Crystal, Space group, Case, Method, Remark, Calculated band-gap energy [eV]
CoGeSi, "F4̄3m, #216", -, DFT (PBEsol), -, 0.00
ordered Ba₀.₂₅Ca₀.₇₅Se, "P4/mmm, #123", under 4 GPa, DFT-LDA, -, 1.37
ordered MgS₀.₅Te₀.₅, "R3m, #160", -, DSH, -, 3.11
MoCu, P63/mmc, -, HSE06 hybrid DFT, -, 0.00
La₂Rh₄NiPdB₂, "I4/mmm, #139", uniaxial strain ∥ [001]: -3%, optB86b-vdW, -, 0.00
orthorhombic zirconium(IV) molybdate, -, uniaxial strain ∥ [010]: -1%, optB88-vdW, -, 3.11
CaCd₃, "Pm3̄m, #221", in the unit cell of CaIn₃, HSEsol, -, 0.00
Ag₂SiSe₃, "C2/c, #15", in the unit cell of Ag₂SiS₃, r2SCAN meta-GGA, doubtful: the gap is so narrow that the bands may be crossed or inverted, 0.12